Simulation summary

We ran CCSD(T)//ωB97X-D3(BJ) on the Sc⁺ + SH + 2e⁻ product channel in the electron ionization of gas-phase Sc(SH) (remark: not checked against measurements; a ground state's spin is unsure) and found that its thermodynamic energy threshold E_thr at 0 K is 9.74 eV. We ran PBE0-D3(BJ)//ωB97X-D3(BJ) on the gas-phase dissociative ionization e⁻ + RuI(CO)2 → Ru(CO)2⁺ + I + 2 e⁻ (remark: not checked against measurements) and found that its thermodynamic energy threshold E_thr at 0 K is 10.37 eV. When the gas-phase dissociative electron attachment e⁻ + InCl2(Me-amd) → InCl2⁻ + Me-amd (Me-amd: N,N'-dimethylacetamidinato) is calculated with r2SCAN-D4//ωB97X-D3(BJ) (remark: not checked against measurements), the thermodynamic energy threshold E_thr at 0 K is 0.06 eV. When the gas-phase ion-pair formation e⁻ + SiCl2(SMe2) → SiCl(SMe2)⁺ + Cl⁻ + e⁻ is calculated with r2SCAN-D4//ωB97X-D3(BJ) (remark: not checked against measurements), the thermodynamic energy threshold E_thr at 0 K is 6.97 eV. When the electron-induced cleavage of a free Hf(NCO)4 molecule into neutral Hf(NCO)3, the NCO⁺ fragment ion and 2 outgoing electrons is calculated with r2SCAN-D4//ωB97X-D3(BJ) (remark: not checked against measurements), the thermodynamic energy threshold E_thr at 0 K is 17.18 eV. When dissociative electron attachment to gas-phase BBrI yielding Br⁻ and BI is calculated with PBE0-D3(BJ)//ωB97X-D3(BJ) (remark: not checked against measurements), the thermodynamic energy threshold E_thr at 0 K is -0.02 eV. We ran PBE0-D3(BJ)//ωB97X-D3(BJ) on dissociative electron attachment to gas-phase CoBr(CO)2 producing CoBr(CO)⁻ and CO (remark: not checked against measurements) and found that its thermodynamic energy threshold E_thr at 0 K is -0.68 eV. When the gas-phase dissociative electron attachment e⁻ + NbOCl → NbCl⁻ + O is calculated with r2SCAN-D4//ωB97X-D3(BJ) (remark: not checked against measurements; a ground state's spin is unsure), the thermodynamic energy threshold E_thr at 0 K is 6.38 eV. When the gas-phase dissociative electron attachment e⁻ + ZrF3(NMe2) → ZrF2(NMe2) + F⁻ is calculated with r2SCAN-D4//ωB97X-D3(BJ) (remark: not checked against measurements), the thermodynamic energy threshold E_thr at 0 K is 3.32 eV. We ran CCSD(T)//ωB97X-D3(BJ) on the gas-phase dissociative electron attachment e⁻ + AlCl(OEt) → AlCl + OEt⁻ (remark: not checked against measurements) and found that its thermodynamic energy threshold E_thr at 0 K is 1.19 eV. We ran ωB97M-V//ωB97X-D3(BJ) on the gas-phase ion-pair formation e⁻ + SeS2 → SeS⁺ + S⁻ + e⁻ (remark: not checked against measurements; spin-contaminated) and found that its thermodynamic energy threshold E_thr at 0 K is 9.26 eV. When the gas-phase dissociative electron attachment e⁻ + BMeBr → BBr⁻ + CH3 is calculated with ωB97M-V//ωB97X-D3(BJ) (remark: not checked against measurements), the thermodynamic energy threshold E_thr at 0 K is 2.66 eV. When dissociative electron attachment to gas-phase GeH(CF3) producing GeH⁻ and CF3 is calculated with ωB97M-V//ωB97X-D3(BJ) (remark: not checked against measurements), the thermodynamic energy threshold E_thr at 0 K is 1.68 eV. When the Se(NH2) + Br⁺ + 2e⁻ channel in the electron ionization of gas-phase SeBr(NH2) is calculated with r2SCAN-D4//ωB97X-D3(BJ) (remark: not checked against measurements), the thermodynamic energy threshold E_thr at 0 K is 13.99 eV. We ran PBE0-D3(BJ)//ωB97X-D3(BJ) on dissociative electron attachment to gas-phase SiH2FBr yielding H⁻ and SiHFBr (remark: not checked against measurements) and found that its thermodynamic energy threshold E_thr at 0 K is 3.14 eV. When the gas-phase dissociative ionization e⁻ + GaMe2(CH2SiMe3) → GaMe(CH2SiMe3) + CH3⁺ + 2 e⁻ is calculated with B2GP-PLYP-D3(BJ)//ωB97X-D3(BJ) (remark: not checked against measurements), the thermodynamic energy threshold E_thr at 0 K is 12.97 eV. We ran r2SCAN-D4//ωB97X-D3(BJ) on the gas-phase dissociative electron attachment e⁻ + TiCl3(OtBu) → TiCl2(OtBu) + Cl⁻ (remark: not checked against measurements) and found that its thermodynamic energy threshold E_thr at 0 K is 0.75 eV. We ran CCSD(T)//ωB97X-D3(BJ) on the gas-phase ion-pair formation e⁻ + SiMe2(OSiH3) → SiMe(OSiH3)⁺ + CH3⁻ + e⁻ (remark: not checked against measurements) and found that its thermodynamic energy threshold E_thr at 0 K is 10.19 eV. When the gas-phase dissociative ionization e⁻ + AlH2(nPr) → AlH(nPr)⁺ + H + 2 e⁻ is calculated with CCSD(T)//ωB97X-D3(BJ) (remark: not checked against measurements), the thermodynamic energy threshold E_thr at 0 K is 9.86 eV. We ran CCSD(T)//ωB97X-D3(BJ) on the gas-phase dissociative ionization e⁻ + Se(SiH3)Cl → Se(SiH3)⁺ + Cl + 2 e⁻ (remark: not checked against measurements) and found that its thermodynamic energy threshold E_thr at 0 K is 11.59 eV. When dissociative electron attachment to gas-phase RuOBr3 yielding Br⁻ and RuOBr2 is calculated with ωB97M-V//ωB97X-D3(BJ) (remark: not checked against measurements; a ground state's spin is unsure), the thermodynamic energy threshold E_thr at 0 K is -1.57 eV. We ran r2SCAN-D4//ωB97X-D3(BJ) on the gas-phase dissociative ionization e⁻ + MoO(acac) → MoO + acac⁺ (rearranged) + 2 e⁻ (acac: acetylacetonato) (remark: not checked against measurements; a ground state's spin is unsure) and found that its thermodynamic energy threshold E_thr at 0 K is 13.45 eV. When the electron-induced cleavage of a free MoF(OH) molecule into neutral MoF, the OH⁺ fragment ion and 2 outgoing electrons is calculated with PBE0-D3(BJ)//ωB97X-D3(BJ) (remark: not checked against measurements), the thermodynamic energy threshold E_thr at 0 K is 17.02 eV. When dissociative ionization of gaseous CHF2CHF to CHF2⁺ + CHF + 2e⁻ by electron impact (parent molecule: 1,2,2-trifluoroethyl radical) is calculated with CCSD(T)//ωB97X-D3(BJ) (remark: not checked against measurements), the thermodynamic energy threshold E_thr at 0 K is 12.36 eV.